| compound | case | method | remark | ground-state IAO charge of Cl [e] |
|---|---|---|---|---|
| a-Al₂O₃/bixbyite In₂O₃(001) | added Cl atom (bonded to 4 In at 2.43 to 2.79 Å; 2.5 Å into the bixbyite In2O3 from the interface) at an O vacancy with added Cl (charge +1; 2.5 Å into the bixbyite In2O3 from the interface) in a stack | DFT-HSE06 | one small model of the interface; includes a wider rearrangement of the stack | -0.09 |
| amorphous Al2O3 on amorphous InGaZnO4 | added Cl atom (bonded to 1 Al at 2.18 Å and 1 In at 2.58 Å with an angle of 108°; 2.1 Å into the amorphous Al2O3 from the interface) at an O vacancy with added Cl (charge +1; 2.1 Å into the amorphous Al2O3 from the interface) in a stack | DFT-HSE06 | one small model of the interface; includes a wider rearrangement of the stack | -0.14 |